Simulation summary

crystal  symmetry  system  functional  result
CaY8  I4/mmm  (110) surface, 7.5 Å film  DFT-PBEsol  N(E) within ~0.2 eV of E$_F$ 2.501 states/eV per atom
La2Sb  Pnma  (001) surface, 10.5 Å film  DFT-PBEsol  N(E) within ~0.2 eV of E$_F$ 1.263 states/eV per atom
AlPd$_2$Sr (10$\bar{1}$0)  No. 194  11.3-Å-thick slab  GAM  N(E) within ~0.2 eV of E$_F$ 0.641 states/eV per atom
LaRhPdIn2  P4/nmm  (100) surface, 6.8 Å film  DFT-PBEsol  N(E) within ~0.2 eV of E$_F$ 0.671 states/eV per atom
RhIr$_3$ (0001)  No. 194  6.6-Å-thick slab  WC  N(E) within ~0.2 eV of E$_F$ 1.735 states/eV per atom
CrB-type NiB (001)  -  10.4-Å-thick slab  DFT (r2SCAN)  N(E) within ~0.2 eV of E$_F$ 0.271 states/eV per atom
LaPtGa3  I4mm  (100) surface, 6.5 Å film  DFT-PBEsol  N(E) within ~0.2 eV of E$_F$ 0.682 states/eV per atom
RuTi$_3$ (010)  No. 63  17.7-Å-thick slab  hybrid DFT (HSE06)  N(E) within ~0.2 eV of E$_F$ 0.605 states/eV per atom
Ga$_2$Rh$_4$La$_3$ (010)  No. 12  4.2-Å-thick slab  DFT-PBEsol  N(E) within ~0.2 eV of E$_F$ 0.762 states/eV per atom
ScSrP (100)  No. 129  16.6-Å-thick slab  hybrid DFT (HSE06)  N(E) within ~0.2 eV of E$_F$ 0.531 states/eV per atom
Ni$_3$Mn (100)  No. 139  8.8-Å-thick slab  GAM  N(E) within ~0.2 eV of E$_F$ 1.030 states/eV per atom; spin polarization ratio near the Fermi energy -64.89 %; largest atomic spin magnetic moment 3.991 μB
Ga$_2$ZrSc$_2$  -  thin film exposing the (101) face, thickness: approx. 12 Å, indexing: ordered cell, substitution: In for outermost Ga  HISS  N(E) within ~0.2 eV of E$_F$ 0.668 states/eV per atom